DFT results

compound	space group	case	method	distance from the Nb atom to its nearest neighbour, Sb (charge 0) [Å]	displacement of the Nb atom from the lattice site (charge 0) [Å]
zinc-blende GaSb	F-43m	Nb on Ga's site	r²SCAN+rVV10	2.73	0.13